First-principles data

According to strained cells' levels (r²SCAN, without spin-orbit coupling), GaPN2 (P21) has a deformation potential constant for holes of 1.7 eV.

According to strained cells' levels (r²SCAN, without spin-orbit coupling), SrPb3Ti4O12 (I4mm) (temperature: 300, bands: hse06, carriers: holes, doping: 19) has a deformation potential constant for holes of 2.2 eV.

At the strained cells' levels (r²SCAN, without spin-orbit coupling) level, defect chalcopyrite ZnGa2Se4 (I-4, No. 82) (temperature: 300, bands: hse06, carriers: holes, doping: 19) shows a deformation potential constant for holes of 1.7 eV.

According to strained cells' levels (r²SCAN, without spin-orbit coupling), ZnBe4Se5 (Imm2, No. 44) (temperature: 300, bands: hse06, carriers: holes, doping: 19) has a deformation potential constant for holes of 3.0 eV.

According to strained cells' levels (r²SCAN, without spin-orbit coupling), MoSeS (P-3m1, No. 164) (temperature: 300, bands: hse06, carriers: holes, doping: 19) has a deformation potential constant for holes of 4.1 eV.

At the strained cells' levels (r²SCAN, without spin-orbit coupling) level, Ag2ZnSiS4 (Pc, No. 7) (temperature: 300, bands: hse06, carriers: holes, doping: 19) shows a deformation potential constant for holes of 1.9 eV.

At the strained cells' levels (r²SCAN, without spin-orbit coupling) level, ZnAl2Se4 (I-4) (temperature: 300, bands: hse06, carriers: holes, doping: 19) shows a deformation potential constant for holes of 1.1 eV.

At the strained cells' levels (r²SCAN, without spin-orbit coupling) level, La3InAl2H18 (P-3, No. 147) (temperature: 300, bands: hse06, carriers: holes, doping: 19) shows a deformation potential constant for holes of 1.0 eV.

At the strained cells' levels (r²SCAN, without spin-orbit coupling) level, TaHS2 (P6_3/mmc, No. 194) (temperature: 300, bands: hse06, carriers: holes, doping: 19) shows a deformation potential constant for holes of 1.3 eV.

At the strained cells' levels (r²SCAN, without spin-orbit coupling) level, BaPb3Ti4O12 (I4mm, No. 107) (temperature: 300, bands: hse06, carriers: holes, doping: 19) shows a deformation potential constant for holes of 1.9 eV.